{"formula": "Na2Li2MnO4", "sg": "C2/m", "xc": "HSE06", "calculated least direct gap [eV]": 3.18}
{"formula": "SrMgZnGa2", "sg": "I-4m2", "xc": "r2SCAN", "states at the Fermi level per eV per atom of its element (Sr 4d)": 0.38, "states at the Fermi level per eV per atom of its element (Zn 3d)": 0.011, "states at the Fermi level per eV per atom of its element (Ga 4s)": 0.035, "states at the Fermi level per eV per atom of its element (Ga 4p)": 0.56}
{"formula": "Hf2BTe", "sg": "R-3m", "xc": "r2SCAN", "interband ε2 (3 eV)": 13, "interband ε2 (5 eV)": 11}
{"formula": "PbScInBr6", "sg": "P312", "xc": "r²SCAN+rVV10 shifted to the HSE06 gap", "onset of direct absorption at 1 per μm [eV]": 3.37, "calculated onset above band gap [eV]": 0.07, "onset of direct absorption at 10 per μm [eV]": 3.48, "direct absorption at 589 nm [per μm]": 0.00, "efficiency of an ideal solar cell 0.5 μm thick by direct absorption [%]": 1.8}
{"formula": "Rb4MgBr6", "sg": "R-3c", "xc": "r²SCAN+rVV10", "bulk over shear modulus": 1.70, "longitudinal sound speed [km/s]": 2.89, "transverse sound speed [km/s]": 1.66, "mean sound speed [km/s]": 1.84, "Debye temperature [K]": 168, "minimum lattice thermal conductivity [W/(m K)]": 0.32}
{"formula": "Mn2CoGe", "sg": "Imm2", "xc": "r2SCAN", "elastic constant (C44) [GPa]": 51.7, "elastic constant (C55) [GPa]": 76.6, "elastic constant (C66) [GPa]": 106}
{"formula": "Pt2IrTe6", "sg": "P-31m", "xc": "r²SCAN+rVV10", "plasma frequency [eV]": 3.99, "rms Fermi velocity [×10⁵ m/s]": 9.35, "resistivity times mean free path [×10⁻¹⁶ Ω m²]": 30.4, "lowest plasma frequency [eV]": 3.16, "highest plasma frequency [eV]": 4.35, "resistivity times mean free path along best axis [×10⁻¹⁶ Ω m²]": 26.0}
{"formula": "CsPuF3", "sg": "C2/m", "xc": "HSE06", "calculated least direct gap [eV]": 0.85}
{"formula": "Na4Y3MnS8", "sg": "R-3m", "xc": "r2SCAN", "net moment [μB/atom]": 0.25}
{"formula": "NaAg2F3", "sg": "Pmmn", "xc": "HSE06", "calculated band gap [eV]": 2.14}
{"formula": "FeNi2Rh", "sg": "I-4m2", "xc": "r2SCAN", "resistivity times mean free path along worst axis [×10⁻¹⁶ Ω m²]": 9.81, "spin polarisation of current [%]": 49}
{"formula": "BaAuZn11", "sg": "C2/m", "xc": "r2SCAN", "reflectance (450 nm) [%]": 74, "reflectance (550 nm) [%]": 73, "reflectance (633 nm) [%]": 73, "reflectance (650 nm) [%]": 73}
{"formula": "Ta2VSe4S2", "sg": "R3m", "xc": "r²SCAN+rVV10", "remark": "metallic, and in good metals electrons carry most of the heat", "bulk over shear modulus": 1.74, "longitudinal sound speed [km/s]": 3.49, "transverse sound speed [km/s]": 1.99, "mean sound speed [km/s]": 2.21, "Debye temperature [K]": 239, "minimum lattice thermal conductivity [W/(m K)]": 0.55}
{"formula": "Ca4Nb2O9", "sg": "P21/c", "xc": "r2SCAN", "mean Bader charge (Ca) [e]": 1.59, "mean Bader charge (Nb) [e]": 2.83, "mean Bader charge (O) [e]": -1.34}
{"formula": "K3Tl2AgBr6", "sg": "C2/m", "xc": "r²SCAN+rVV10", "energy of formation [eV/atom]": -1.34}
{"formula": "Ti6MnGe2", "sg": "P-62m", "xc": "r2SCAN", "resistivity times mean free path along worst axis [×10⁻¹⁶ Ω m²]": 36.6, "spin polarisation of current [%]": 10}